Calculated properties

Co2Pt3NiCu2 in P-1 by HSE12 → near-Fermi-level density of states (DOS, window half-width ≈ 0.4 eV) 0.254 states/eV per atom, electron spin polarization in an energy window around E_F -15.17 %, maximum local spin moment 2.260 μ_B
ζ′-Au₅Sn, Ir(Au) (next to 10 Au and 2 Sn), on 1 of 20 sublattice sites by r²SCAN (remark: doubtful) → near-Fermi-level density of states (DOS, window half-width ≈ 0.4 eV) 0.338 states/eV per atom
BaSi₂ in Cmmm, No. 65 by r²SCAN → near-Fermi-level density of states (DOS, window half-width ≈ 0.4 eV) 0.519 states/eV per atom
TaNbMoP₃ in P3m1, No. 156, Te(P) (next to 3 Nb and 3 Ta), on 1 of 12 sublattice sites by GGA-PBEsol → near-Fermi-level density of states (DOS, window half-width ≈ 0.4 eV) 0.381 states/eV per atom
Ir₂Zn₂Ga in P4/mbm, No. 127, neutral Va(Zn), 30 atoms per supercell by HSE → near-Fermi-level density of states (DOS, window half-width ≈ 0.4 eV) 0.117 states/eV per atom
HfGaS in P4/nmm, No. 129, neutral Va(Hf), 24 atoms per supercell by GGA-PBEsol → near-Fermi-level density of states (DOS, window half-width ≈ 0.4 eV) 0.474 states/eV per atom
SrMgZn in P31m, No. 157 by HSE → near-Fermi-level density of states (DOS, window half-width ≈ 0.4 eV) 0.646 states/eV per atom
YbCdGe in P31m, No. 157 by HSE → near-Fermi-level density of states (DOS, window half-width ≈ 0.4 eV) 0.102 states/eV per atom
ZrTi₂VN₄ in F222, No. 22 by r²SCAN → near-Fermi-level density of states (DOS, window half-width ≈ 0.4 eV) 0.388 states/eV per atom, maximum local spin moment 1.758 μ_B
In6As5Sb in P-1, neutral In vacancy (next to 6 As), 24-atom cell by GGA-PBEsol → near-Fermi-level density of states (DOS, window half-width ≈ 0.4 eV) 0.542 states/eV per atom
Y₅NiPb₃ in P6₃/mcm, No. 193 by GGA-PBEsol → near-Fermi-level density of states (DOS, window half-width ≈ 0.4 eV) 0.754 states/eV per atom
Sc₃TiFe₈ in R3m, No. 160 by r²SCAN (remark: doubtful) → near-Fermi-level density of states (DOS, window half-width ≈ 0.4 eV) 0.519 states/eV per atom, electron spin polarization in an energy window around E_F -22.28 %, maximum local spin moment 2.519 μ_B
Ca₂Cu₄GaSi₃ in P-4m2, No. 115, neutral Va(Si) (4-fold site), 30 atoms per supercell by vdW-DF-cx → near-Fermi-level density of states (DOS, window half-width ≈ 0.4 eV) 0.421 states/eV per atom
RuRh₄Al₅ in P4/mmm, No. 123, Ag(Ru), on 1 of 4 sublattice sites by optB88-vdW → near-Fermi-level density of states (DOS, window half-width ≈ 0.4 eV) 0.260 states/eV per atom
MnPt4Co2Ni2 in Immm by r2SCAN+rVV10 → near-Fermi-level density of states (DOS, window half-width ≈ 0.4 eV) 0.830 states/eV per atom, electron spin polarization in an energy window around E_F -39.92 %, maximum local spin moment 3.815 μ_B
La₃Cu₂Zn₇ in C2/m, No. 12 by r²SCAN → near-Fermi-level density of states (DOS, window half-width ≈ 0.4 eV) 0.563 states/eV per atom
Au5In6Sb4 in P1, neutral Au vacancy (site 4 of 5), 30-atom cell by HSE12s → near-Fermi-level density of states (DOS, window half-width ≈ 0.4 eV) 0.337 states/eV per atom
1T-ZrTe2 in P-3m1, Pb substituting for Zr, 25% Pb by r2SCAN+rVV10 → near-Fermi-level density of states (DOS, window half-width ≈ 0.4 eV) 0.505 states/eV per atom
CuNi₅Te₈ in I-4m2, No. 119, neutral Nᵢ, 28 atoms per supercell by AM05 → near-Fermi-level density of states (DOS, window half-width ≈ 0.4 eV) 0.588 states/eV per atom
ZrTiPd in I4mm, No. 107 by r²SCAN → near-Fermi-level density of states (DOS, window half-width ≈ 0.4 eV) 0.739 states/eV per atom
Pd₄Pt₄Sn in I4/mmm, No. 139 by GGA-PBEsol → near-Fermi-level density of states (DOS, window half-width ≈ 0.4 eV) 1.019 states/eV per atom, excess enthalpy over a mechanical mixture of I4/mmm Pd₈Sn and I4/mmm Pt₈Sn 9.324 meV/atom
CsCl-type NiMn, W(Mn), 3.7% W substitution by GGA-PBEsol → near-Fermi-level density of states (DOS, window half-width ≈ 0.4 eV) 0.887 states/eV per atom, electron spin polarization in an energy window around E_F -35.31 %, net μ_spin per cell 109.2 μ_B, maximum local spin moment 3.407 μ_B
Sc₄Pd₂Al in R-3m, No. 166, neutral Alᵢ, 28 atoms per supercell by r²SCAN → near-Fermi-level density of states (DOS, window half-width ≈ 0.4 eV) 0.684 states/eV per atom
Sr₂InAu₃Ge₄ in P-4m2, No. 115 by optPBE-vdW → near-Fermi-level density of states (DOS, window half-width ≈ 0.4 eV) 0.338 states/eV per atom
Zr₄Bi₃ in I-43d, No. 220, Cd(Bi), on 1 of 12 sublattice sites by LDA → near-Fermi-level density of states (DOS, window half-width ≈ 0.4 eV) 0.807 states/eV per atom
W₂N₃ in Cm, No. 8, Mo(W) (site 1 of 3), on 1 of 12 sublattice sites by HSE (remark: doubtful: the average over energy may be far from the value at the Fermi level itself, and can even change the other way) → near-Fermi-level density of states (DOS, window half-width ≈ 0.4 eV) 0.040 states/eV per atom
Sc2Pt4ZnSi3 in P-4m2, neutral Pt interstitial, 30-atom cell by vdW-DF3-opt2 → near-Fermi-level density of states (DOS, window half-width ≈ 0.4 eV) 0.570 states/eV per atom
InAlPSb in P3m1, neutral Sb-on-P antisite, 36-atom cell by HSE → near-Fermi-level density of states (DOS, window half-width ≈ 0.4 eV) 0.029 states/eV per atom
Nb17ReN18 in R3m by HSEsol → near-Fermi-level density of states (DOS, window half-width ≈ 0.4 eV) 0.101 states/eV per atom
Y₆BiP₂Te₃ in P-1, No. 2, Zr(Y) (next to 1 Bi, 2 P and 3 Te), on 1 of 18 sublattice sites by HSE → near-Fermi-level density of states (DOS, window half-width ≈ 0.4 eV) 0.268 states/eV per atom
YCo4Ni8 in C2/m, neutral Co-on-Ni antisite (10-fold site), 26-atom cell by GGA-PBEsol → near-Fermi-level density of states (DOS, window half-width ≈ 0.4 eV) 1.386 states/eV per atom, electron spin polarization in an energy window around E_F -62.75 %, net μ_spin per cell 20.98 μ_B, maximum local spin moment 1.636 μ_B
Ta₁₆Ru₂C₉ in C2/m, No. 12, middle pair by HSEsol → near-Fermi-level density of states (DOS, window half-width ≈ 0.4 eV) 0.309 states/eV per atom